Computed values

| crystal | symmetry | system | theory | K_0 [GPa] |
|---|---|---|---|---|
| SrCuAs | P4/nmm, #129 | - | SevenNet-0 (machine-learned potential) | 49 |
| AgPdSn | F-43m | on the lattice of AgAuSn | DFT (LDA) | 74 |